DFT results

[DD-PBE0 on HSE06 geometries] diamond (carbon), germanium-beryllium pair (Ge_C–Be_C), charge -1, spin 1/2, about C3v symmetry, nucleus: C with 4 C at 1.54 to 1.56 Å, 4.22 Å from the atom with the most spin, mean of 3 alike: A_iso(¹³C) = 7.73 MHz, dipolar ¹³C hyperfine coupling constant T (A∥ = a_iso + 2T) = 0.60 MHz, net spin within the atom's Voronoi cell = 0.005 electrons
[DD-PBE0 on HSE06 geometries] 3C-SiC in F-43m, Al on Si's site next to B on Si's site, 3C polytype, charge -1, spin 1/2, about Cs symmetry, nucleus: C with 3 Si at 1.85 to 1.86 Å and 1 Al at 1.96 Å, 3.28 Å from the atom with the most spin, mean of 2 alike: A_iso(¹³C) = 4.52 MHz, dipolar ¹³C hyperfine coupling constant T (A∥ = a_iso + 2T) = 3.70 MHz, net spin within the atom's Voronoi cell = 0.032 electrons